Simulation summary

At the CCSD(T)//ωB97X-D3(BJ) level, the gas-phase dissociative ionization e⁻ + THF → C4H7O⁺ (SMILES [CH]1CCCO1) + H + 2 e⁻ (parent molecule: tetrahydrofuran) shows a thermodynamic energy threshold E_thr at 0 K of 10.14 eV.

According to HSE, a Si atom (bonded to 3 O at 1.62 to 1.64 Å and 1 Si at 2.48 Å; 1.2 Å from the defect's centre; 2.9 Å into the amorphous SiO2 from the interface) at an O vacancy (charge 0; 3.9 Å into the amorphous SiO2 from the interface) in a stack of SiO₂/Si(001) stack (remark: one small model of the interface) has a q_Si (IAO, ground state) of 1.40 e.

According to r²SCAN + T-matrix and Boltzmann transport, a Si substitutional in alpha-Ge (uncharged defects, concentration 1×10^20 cm^-3) (remark: this method missed its lab check) has a mode-averaged phonon-defect scattering rate at 0.5 THz with only the interatomic force constants (IFCs) perturbed of 0.00020 ns⁻¹, a mode-averaged phonon-defect scattering rate at 1 THz with only the interatomic force constants (IFCs) perturbed of 0.0039 ns⁻¹, a mode-averaged phonon-defect scattering rate at 1.5 THz with only the interatomic force constants (IFCs) perturbed of 0.031 ns⁻¹, a mode-averaged phonon-defect scattering rate at 2 THz with only the interatomic force constants (IFCs) perturbed of 0.52 ns⁻¹, a mode-averaged phonon-defect scattering rate at 3 THz with only the interatomic force constants (IFCs) perturbed of 2.6 ns⁻¹ and a mode-averaged phonon-defect scattering rate at 4 THz with only the interatomic force constants (IFCs) perturbed of 1.5 ns⁻¹.

At the r²SCAN+rVV10 level, the band of the torsion of OH bonded to Si (mixed with the motion of the slab's own bonds; 7 modes per cell) on 4H-SiC(0001) with 1 ML of OH atop the surface Si atoms (1.0 nm² surface cell) (remark: an idealized termination; less sure, as it couples to atoms that were held) shows a portion of the band attributable to the stated motion of 63 %.

At the ωB97X-D3(BJ) level, gaseous n-C3F7⁻ (singlet, anion of: heptafluoropropyl radical) shows a lowest F Hirshfeld atomic charge of -0.20 e, a most positive F net atomic charge by Hirshfeld partitioning of -0.09 e, a lowest C Hirshfeld atomic charge of -0.26 e and a most positive C net atomic charge by Hirshfeld partitioning of 0.17 e.

According to ωB97X-D3(BJ), gaseous NbI3 (name: niobium triiodide) has a Hirshfeld partial charge on niobium of 0.40 e, a lowest I Hirshfeld atomic charge of -0.15 e, a most positive I net atomic charge by Hirshfeld partitioning of -0.10 e, an integrated spin density on the Nb atom (Hirshfeld partitioning) of 1.83, a min. Hirshfeld spin on one I atom of 0.01 and a maximum Hirshfeld spin population on a single I atom of 0.08.

At the GGA-PBEsol level, the band of the symmetric Ru-O stretch of O bonded to three Ru (one mode per cell) at the reacting site after the step MoO2Cl2 → MoOCl2* + O* on pristine Ru(0001) slab (1.0 nm² surface cell) (remark: the product may have lower forms) shows a d_avg of the bonds involved in the stretching mode of 1.979 Å.

According to LC-ωPBE-D3(BJ)/SMD//B3LYP-D4, Si–Si bond scission by HF₂⁻ in water for the silicon model cluster Si(SiH₃)(OH)F–SiH₃ (3 additional explicit water molecules, 1 M etchant, associative pathway, not the lowest path found) (remark: this method missed its lab check) has an overall free-energy barrier ΔG‡ (25 °C, largest climb from the reactants or any earlier minimum) of 76.9 kJ mol⁻¹.